Task: estimate the r2SCAN on HSE06 geometries result for a complex of an In atom occupying a Hf lattice site and an interstitial H atom in monoclinic HfO2 [P21/c] (charge -1, spin 1/2, about C1 symmetry, nucleus: O with 4 Hf at 2.12 to 2.28 Å, 2.14 Å from the atom with the most spin) (remark: this charge is never the stable one).
Answer: Voronoi spin population of the atom 0.083 electrons

Q: What does ωB97M-V//ωB97X-D3(BJ) give for the product complex of the gas-phase protolysis Al(CH3CH(CH3)O)(CH3)2 + CH3C(O)OH → Al(CH3C(O)O)(CH3)2 + CH3CH(CH3)OH (S = 0) (remark: not checked against measurements)?
A: The enthalpy minus the summed enthalpies of the isolated reactants, all at 298 K is -155.1 kJ mol⁻¹.

Task: estimate the DFT (r2SCAN) result for Sc/H co-substituted polar orthorhombic Hf0.5Zr0.5O2, Sc at 3.12% of the cation sublattice and H at 1.56% of the anion sublattice (stress-free, Zr16Hf15ScO63H SQS supercell, one configuration) (remark: not checked against measurements).
Answer: polycrystalline bulk modulus in the Hill approximation 212 GPa and shear modulus (Voigt–Reuss–Hill average) 110 GPa

Task: estimate the PBEsol ΔSCF on r2SCAN geometries result for a complex of a B atom occupying a Be lattice site and a F atom occupying an O lattice site in wurtzite BeO [P63mc] (charge 0, atom: B with 3 O at 1.45 to 1.62 Å and 2 Be at 1.88 to 1.97 Å, part of the defect) (remark: such values missed their lab check, which had only other elements).
Answer: B 1s core-level shift with respect to B_Be in the +1 charge state -3.99 eV

Task: estimate the r2SCAN+rVV10 result for O3 on InP(100) (2×2) with P dimers each bearing a single H (undissociated, 0.72 molecules/nm²) (remark: at best metastable, as a reacted form is lower in r2SCAN+rVV10; a bond of the surface opens).
Answer: shortest interfacial O-In bond, adsorbate O to substrate In 2.26 Å, shortest interfacial O-P bond, adsorbate O to substrate P 1.64 Å and largest change in oxygen-oxygen bond length on adsorption 0.314 Å

Task: estimate the DFT (r2SCAN) result for an added Pt atom in a-SiN:H (H content 20 at.%) (net charge +2, mean of per-cell minimum-energy sites) (remark: the glass is a bond-switching model; charge or spin leaves the guest in some cells).
Answer: atoms-in-molecules (AIM) charge on Pt -0.41 e and total spin moment M_tot 0.5 μ_B

Task: estimate the r2SCAN+rVV10 result for the reaction W-O + H2O → W-OH + H-O of one molecule with one W-O bond in a-WO3 (typical W–O bond (1.69 Å) whose attacked W has 5 O neighbours and whose leaving O has 1 W neighbours) (remark: a learned potential made the glass; its cells are open ones, with large voids; the attacked bond doesn't fully break).
Answer: transition-state ΔZPE with respect to the free molecule and the bare glass -0.01 eV and zero-point vibrational energy correction to the reaction energy (isolated molecule and bare glass as reactants) 0.09 eV

Q: What does harmonic transition-state theory on rev-vdW-DF2 give for the reaction cyclo[CH2CH2CH2CH2CH2CH2CH2CH]* → cyclo[CH2CH2CH2CH2CH2CH2CHCH]* + H* on Al/Cu-terminated θ-CuAl2(101) (remark: this method missed its lab check on barriers)?
A: The log10 kf(200 °C) in s⁻¹ is 2.6, the log10 kf(300 °C) in s⁻¹ is 4.5, the log10 kf(400 °C) in s⁻¹ is 5.8 and the 300 °C reverse rate constant per site at unit coverages, log10(k/s⁻¹) is 7.1.

Q: What does rev-vdW-DF2 give for an ordered monolayer of the sulfonic acid C10H5F17O3S (R-SO3H → RSO3* + ½ H2, R = 1H,1H,2H,2H-perfluorodecyl) on bare RuAl(110) (2.28 molecules per nm², 2 per cell) (remark: not checked against measurements; r2SCAN+rVV10's magnetism here may be an artefact)?
A: The average reaction energy per adsorbate (uncoated surface and gas as reference, negative = favourable) is -2.24 eV, the monolayer formation energy per unit area from the uncoated surface and the gas (negative if favourable) is -5.1 eV/nm² and the bare-substrate work function is 4.95 eV.

Task: estimate the r2SCAN on r2SCAN+rVV10 geometries result for the reaction La-O + HBr → La-Br + H-O of one molecule with one La-O bond in amorphous LaAlO3 (at one 2.79 Å bond picked for a low transition state, with the attacked La bonded to 6 O, and the leaving O to 4 La at angles of 87°, 127° and 130° to the bond) (remark: the same calculation in r2SCAN+rVV10 missed its lab check on reaction energies; a learned potential made the glass; other bonds change too; the search is unsure in glasses with a metal; the molecule falls apart with no barrier; the attacked bond doesn't fully break).
Answer: ΔE_rxn (vs. free molecule + empty glass, negative = favourable) -0.62 eV

Task: estimate the r2SCAN+rVV10//rev-vdW-DF2 result for SiH2CH3/Si-terminated Mo3Si(110) with an C precoverage of 11.1 nm⁻² (slab cell with a surface area of 1.35 nm²) (remark: the same calculation in rev-vdW-DF2 missed its lab check on clean surfaces; the surface itself rearranges; the layer rearranges into a lower form than its reference; may include a further rebuilding of the surface).
Answer: formation energy relative to CH4(g), SiH4(g) and H2(g) -0.58 eV and change in adsorbate binding energy from the clean surface (positive = weakened, negative = strengthened) 0.61 eV

Q: What does rev-vdW-DF2 give for the reaction CH3F* → CH3* + F* on Al/Cu-terminated η2-CuAl(001) (axes b < c < a) (remark: this method missed its lab check)?
A: The activation energy from the adsorbed reactant is 0.38 eV and the transition-state energy referenced to the vapour-phase reactant is 0.00 eV.

Task: estimate the PBE0-D3(BJ)/SMD//B3LYP-D4 with 12 explicit outer waters result for the aqueous equilibrium [Zn(C2H4NO2)2(H2O)2] + C2H4NO2⁻ ⇌ [Zn(C2H4NO2)3]⁻ + 2 H2O (ligand, in any protonation state: glycinate) (remark: the same calculation in ωB97M-V/SMD missed its lab check; the method's mean absolute error on like measurements is 3.3 log units).
Answer: log10 of the stability constant at 25 °C 4.8

Q: What does DD-PBE0 on HSE06 geometries give for Au on Si's site next to interstitial Fe in diamond cubic Si [Fd-3m] (charge 0, spin 3/2, about Cs symmetry, nucleus: Au with 4 Si at 2.33 to 2.47 Å and 1 Fe at 2.56 Å, part of the defect, 2.56 Å from the atom with the most spin) (remark: transition-metal guests' couplings missed their lab check)?
A: The A_iso(¹⁹⁷Au) is 9.79 MHz and the ¹⁹⁷Au hyperfine anisotropy parameter (A∥ − a_iso)/2 is 2.03 MHz.

Q: What does DFT-PBEsol give for the band of the W-F stretch of F bonded to Mo and W (2 modes per cell) at the reacting site before the step WF5* → WF4* + F* (earlier: WF6 dissociates at its bond to F) on bare (110)-oriented Mo (1.1 nm² per periodic cell) (remark: not checked against measurements)?
A: The infrared band strength per cell for out-of-plane polarisation is 3.7 km/mol.

Task: estimate the r2SCAN+rVV10 result for 4H-SiC(0001) (top Si atoms each bonded to one H) after replacing 9.2 H/nm² with Cl (0.98 nm² slab cell) (remark: a rebuilt layer, which a real surface needn't reach; on the hexagonally stacked one of this polytype's two terraces; this method missed its lab check on level shifts).
Answer: vacuum-level shift ΔE_vac from the unmodified surface, with the slab-interior potential as reference 0.62 eV

Q: What does rev-vdW-DF2//r2SCAN+rVV10 give for the reaction O-H* + O-SiHMe2* → (O)2SiMe2* + H2 (later ligand exchange; following O-H* + SiH2Me2 → O-SiHMe2* + H2; the grafted Si is bonded to one O of the surface) on OH-covered a-SiO2 with 4.1 OH nm⁻² (in-plane supercell area 1.45 nm²) (remark: not checked against measurements; one patch of a glass that a learned potential made)?
A: The energy change of reaction, final state = separated products is -0.56 eV, the E_rxn, adsorbed final state, no desorption is -0.62 eV and the energy of desorption of the gaseous product is 0.06 eV.

Task: estimate the HSE06+D3(BJ) result for interstitially incorporated H close to where an amorphous HfO2 film meets a single layer of WS2 (in amorphous HfO2, 4.3 Å away from interface 1, relaxed coordination 1 × Hf + 1 × O in charge state +1 and 2 × Hf in charge state -1) (remark: one site in one model; one charge is only metastable; its depth differs with its charge; this method missed its lab check).
Answer: defect level (+1/-1) above the valence band edge of monolayer WS2 2.36 eV, (+1/-1) thermodynamic charge transition level referenced to the conduction-band minimum of monolayer WS2, positive downward -0.29 eV, (+1/-1) charge transition level above the VBM of amorphous HfO2 3.65 eV and trap level (+1/-1) below EC of a-HfO2 1.91 eV

Q: What does PBEsol on HSE06 geometries give for a complex of a Li atom occupying an Al lattice site and an interstitial H atom in w-AlN (charge 0, spin 1/2, about Cs symmetry, nucleus: Li with 1 H at 1.83 Å, 4 N at 1.88 to 2.26 Å and 3 Al at 2.50 to 2.62 Å, part of the defect, 2.1 Å from the atom with the most spin)?
A: The isotropic hyperfine constant a(⁷Li) is -8.50 MHz, the ⁷Li dipolar hyperfine coupling T (A∥ = a_iso + 2T) is 3.10 MHz, the ⁷Li quadrupolar coupling constant CQ is 0.38 MHz and the Voronoi spin population of the atom is 0.032 electrons.

Task: estimate the RPBE//rev-vdW-DF2 result for the reaction H2* → 2 H* on C-precovered (10.0 nm⁻²), Al-terminated Al3Ta(110) (slab cell with a surface area of 1.4 nm²) (remark: the surface itself rearranges; the layer rearranges into a lower form than its reference; counts from the reactant's rearranged layer; may include a further rebuilding of the surface; the products may have a lower form, or attract; a lower path may have been missed).
Answer: reverse reaction barrier with respect to separately adsorbed products 1.04 eV

Task: estimate the PBE0-D3(BJ) on r2SCAN+rVV10 geometries result for one H2O molecule in a-La2Si2O7 (lowest-energy interstitial site of one cell, centre 1.25 Å from the nearest pristine host atom, shortest contact with the host H···O 1.49 Å) (remark: not checked against measurements; a learned potential made the glass; bonds of the glass change; for the intact gas, which may also react with the glass; counted from a lower form of the glass).
Answer: insertion energy (from the gas phase, negative when bound) -1.39 eV

Q: What does HISS give for N on O's site near the interface of SiO2 on Si(001) (Si side of interface 2, 0.3 Å in, site bound to 2 Si) (remark: one site in one model; the same calculation in HSE06 missed its lab check)?
A: The thermodynamic transition level ε(0/-1) relative to the Si valence band maximum is 0.46 eV.

Task: estimate the HSE06 on r2SCAN geometries result for Be-substituted SiGe (F-43m, Ge-site dopant fraction 6.25%, dopant concentration 1.5×10²¹ cm⁻³) (ordered alloy, periodic dopants in charge state q = 0, undoped lattice parameters from r2SCAN, w/o SOC) (remark: not checked against measurements).
Answer: energy shift of the top of the valence band on doping, with the cores of the host atoms lined up 0.306 eV, spectral weight retained by the valence band edge 96 %, beryllium character of the valence band edge 4.9 %, shift of the conduction band minimum on doping, referenced to the host atomic cores 0.132 eV, Bloch character retained by the conduction band edge 97 % and Be-projected weight of the conduction-band edge 0.7 %

Task: estimate the DFT (LDA) result for Sc/W co-substituted Pca2₁ Hf0.5Zr0.5O2 (Sc on 12.5% of cation sites, W on 6.25% of cation sites) (fully relaxed, one Hf13Zr13Sc4W2O64 SQS, lowest unconstrained polarization switching pathway found for 32 f.u.) (remark: not checked against measurements).
Answer: ΔEsw (switching barrier) 31.0 meV per formula unit